Calculated properties

Q: What does r2SCAN ΔSCF on r2SCAN+rVV10 geometries give for a surface Si atom (bonded to 3 N; 0.1 Å below the adsorbate-free surface's top heavy atom) beside intact adsorbed O3 on clean β-Si3N4(10-10) slab (coverage 0.76 per nm²) (remark: its lab check passed, but had no case like this; a bond of the surface opens)?
A: The Si 2p3/2 core ionization energy (relative to the vacuum level of the surface with no adsorbate, calibrated using one experimental peak) is 108.52 eV, the binding energy offset of the silicon 2p3/2 photoemission peak from the substrate's own peak is 1.14 eV, the ΔBE_initial(Si 2p3/2) vs. substrate peak is 1.14 eV and the screening component of the substrate-referenced silicon 2p3/2 binding-energy shift is 0.00 eV.